Computed values

crystal	symmetry	theory	result
NiPt	P2/m, No. 10	DFT (r2SCAN)	(ρλ)_max (worst transport axis) 35.8 ×10⁻¹⁶ Ω m²
CoPd₂Al₃	P4/mmm, No. 123	DFT (r2SCAN)	(ρλ)_max (worst transport axis) 30.5 ×10⁻¹⁶ Ω m²
Ni6PtCu5	Immm	DFT (r2SCAN)	(ρλ)_max (worst transport axis) 11.8 ×10⁻¹⁶ Ω m²; transport spin polarization 52 %
Sc₃Pd₂Ag₃	P6̄2m, No. 189	DFT (r2SCAN)	(ρλ)_max (worst transport axis) 15.4 ×10⁻¹⁶ Ω m²
Au₂InGa₂	P6₃/mmc, No. 194	DFT (r2SCAN)	(ρλ)_max (worst transport axis) 23.8 ×10⁻¹⁶ Ω m²
Cr₉Ru₄	R3̄m, No. 166	DFT (r2SCAN)	(ρλ)_max (worst transport axis) 45.3 ×10⁻¹⁶ Ω m²
MgPt	P4/mmm, No. 123	DFT (r2SCAN)	(ρλ)_max (worst transport axis) 13.6 ×10⁻¹⁶ Ω m²
Co₂RhIr	P4mm, No. 99	DFT (r2SCAN)	(ρλ)_max (worst transport axis) 20.5 ×10⁻¹⁶ Ω m²
ScV₂	I4/mmm, No. 139	DFT (r2SCAN)	(ρλ)_max (worst transport axis) 18.3 ×10⁻¹⁶ Ω m²
VFe5Al4	P4/mmm	DFT (r2SCAN)	(ρλ)_max (worst transport axis) 51.0 ×10⁻¹⁶ Ω m²; transport spin polarization -43 %
Y₂Si₃	Cmcm, No. 63	DFT (r2SCAN)	(ρλ)_max (worst transport axis) 37.5 ×10⁻¹⁶ Ω m²
LaMgCu₅	Pnma, No. 62	DFT (r2SCAN)	(ρλ)_max (worst transport axis) 25.5 ×10⁻¹⁶ Ω m²
Ba2Pd4Ge3Sb	P-4m2	DFT (r2SCAN)	(ρλ)_max (worst transport axis) 53.9 ×10⁻¹⁶ Ω m²
Ti₄O	Pmmm, No. 47	DFT (r2SCAN)	(ρλ)_max (worst transport axis) 31.9 ×10⁻¹⁶ Ω m²
Pd7AuAs2	I4/mmm	DFT (r2SCAN)	(ρλ)_max (worst transport axis) 14.8 ×10⁻¹⁶ Ω m²
Ca₂CuSn₂	C2/m, No. 12	DFT (r2SCAN)	(ρλ)_max (worst transport axis) 39.6 ×10⁻¹⁶ Ω m²